DFT results

cubic Mo5Ta3 [No. 229]; DFT-LDA; volume 15.7 Å³/atom